[PBEsol (partly with r2SCAN force constants) + T-matrix and Boltzmann transport] rhombohedral ZnInGaO4 (IGZO) (R3m, #160), Ga-site Sb, modeled as ordered, q = +2 defects at 1E20/cm³, 300 K, single-mode relaxation-time approximation, no phonon scattering by electrons or holes (remark: the same calculation in r2SCAN missed its lab check on dopants that give free carriers; the defect's scattering is probably a little low; the real, disordered material conducts heat much less well): phonon mean free path at 50% cumulative thermal conductivity = 200 nm